Crystal	Space group	System	Theory	Remark	Result
H-free amorphous silicon oxycarbide with 9 at.% C (Si₄₂C₁₀O₆₄ model)	-	reaction Si-O + NH3 → Si-NH2 + H-O of one molecule with one Si-O bond, 3 typical bonds, averaged	rev-vdW-DF2 on r2SCAN+rVV10 geometries	the same calculation in r2SCAN+rVV10 missed its lab check on reaction energies; the glass is a bond-switching model; at some sites the attacked bond doesn't fully break	Δ_rE relative to the infinitely separated molecule and glass, negative if exoergic 1.01 eV
CaGaGe	P6₃/mmc, #194	crystal structure from r2SCAN	LAK	-	mean Fermi velocity v_F 4.61 ×10⁵ m/s
GaN (space group P63mc) with 1.39% Se occupancy of the N sites (6.1×10²⁰ Se atoms per cm³)	-	periodically repeated neutral dopants, lattice constants fixed at the undoped r2SCAN values, no SOC	LAK on r2SCAN geometries	the same calculation in HSE06 missed its lab check	Fermi level position above the VBM 3.616 eV; blue shift of the absorption edge 1.038 eV; optical (conductivity) effective mass of electrons 0.376 m_e; intraband plasma frequency 1.50 eV
amorphous SiO₂ with a surface Si-CH₃ density of 4.1 nm⁻²	-	etch step (*O)2Si(CH3)2 + HF(g) + H2O(g) → (*O)SiF(CH3)2 + *OH + H2O(g) (HF breaking the Si-O back bond, with H2O as the proton's relay), Si site with initial bond lengths Si-O 1.64, 1.65 Å and Si-C 1.84, 1.85 Å, breaking the 1.65 Å bond, 1.45 nm² cell	transition-state theory on HSE06-D3(BJ)//r2SCAN+rVV10 with a CCSD(T) cluster correction	r2SCAN+rVV10 missed its lab check on barriers; a lower adsorbed state, with the proton already passed, may exist; may include the release of crowding strain; one patch of a glass that a learned potential made; one site of one small amorphous model	base-10 logarithm of the first-order rate constant in s⁻¹ for reaction of the adsorbed reactant at 25 °C -14.1; base-10 logarithm of the first-order rate constant in s⁻¹ for reaction of the adsorbed reactant at 250 °C -3.5; base-10 logarithm of the first-order rate constant in s⁻¹ for reaction of the adsorbed reactant at 600 °C 2.0
reaction Rh(acac)(cod)* → Rh(cod)* + acac* on Rh(111) precovered with 1.3 acac per nm²	-	1.57 nm² cell, acac: acetylacetonate, cod: 1,5-cyclooctadiene	harmonic transition-state theory on RPBE//rev-vdW-DF2	may be too fast, as any rise to the separated fragments isn't counted; the reactant is unbound in this method, so this means little	200 °C forward rate constant, log10(k/s⁻¹) 12.4; 300 °C forward rate constant, log10(k/s⁻¹) 12.7; 400 °C forward rate constant, log10(k/s⁻¹) 12.8
COOH on Al/Co-terminated CoAl(110)	-	-	r2SCAN+rVV10//rev-vdW-DF2	the same calculation in rev-vdW-DF2 missed its lab check; the slab's lower magnetic state isn't used	formation energy w.r.t. H₂O(g) + CH₄(g) + H₂(g) 0.87 eV
gaseous ReCl3⁺	-	quartet, cation of: rhenium trichloride	B2GP-PLYP-D3(BJ)//ωB97X-D3(BJ)	the doublet is spin-contaminated, so the true gap may differ much	electronic energy of the S = 1/2 state relative to the S = 3/2 state 0.53 eV
the gas-phase dissociative ionization e⁻ + TaF4(OiPr) → TaF3(OiPr)⁺ + F + 2 e⁻	-	-	PBE0-D3(BJ)//ωB97X-D3(BJ)	not checked against measurements	thermochemical threshold E_th(0 K) 12.31 eV